Computed values

BLYP predicts that Mg4PtCu in I422 has a volume per atom of 18.9 Å³ per atom.
r²SCAN predicts that Sn<sub>3</sub>CdZnO<sub>8</sub> in Cm (+1.5% uniaxial strain along [010]) has a total (electronic + ionic) dielectric constant of 11.2.
HSE gives NaGaIn2Cl6 in R-3 a volume per atom of 26.8 Å³ per atom.
PET-MAD-S 1.6 (machine-learned potential) gives PtPd<sub>3</sub>Ge<sub>4</sub> in Pm a S-wave velocity of the polycrystalline material of 2.221 km/s and a θ<sub>D</sub>^el of 292.3 K.
HSE predicts that Ru<sub>2</sub>Zn<sub>3</sub>Y in Cmmm has a density of states N(E) averaged over approximately E<sub>F</sub> ± 0.2 eV of 0.467 states/eV per atom, an arithmetic mean of the Voigt and Reuss shear moduli of 55.48 GPa, a Hill Young's modulus E<sub>H</sub> of 145.4 GPa, a Voigt-Reuss-Hill Poisson ratio ν<sub>VRH</sub> of 0.310, a v<sub>L</sub> (polycrystal) of 4.989 km/s and a S-wave velocity of the polycrystalline material of 2.617 km/s.
MS0 gives Sc<sub>2</sub>RbF<sub>7</sub> in Cmmm an E<sub>f</sub> of -3.87 eV atom⁻¹.
PET-OMat-S (machine-learned potential) predicts that SrCaMgTe3 in C2/c (remark: without LO-TO splitting) has a top zone-centre optical mode of 212 1/cm.
BLYP predicts that PdNi2Sn4 in R-3m (at 4 GPa) has a density of states N(E) averaged over approximately E<sub>F</sub> ± 0.2 eV of 0.341 states/eV per atom.
HSE predicts that Hf<sub>2</sub>GeN<sub>4</sub> in I-42d (-1.2% uniaxial strain along [001]) has a calculated band gap of 2.69 eV.
r2SCAN+SOC gives ZnRhTi in C2/c an E<sub>f</sub> of -0.60 eV atom⁻¹.
SevenNet-0 (machine-learned potential) predicts that Pb<sub>2</sub>ZrCGe<sub>2</sub> in I-4m2 (remark: doubtful: it relaxed to a cell whose proportions differ from the given one's by over 8%) has a lowest optical phonon frequency at Γ (imaginary shown as negative) of -65.49 1/cm.
LDA predicts that LiPd2In in Fm-3m has a volume per atom of 14.7 Å³ per atom.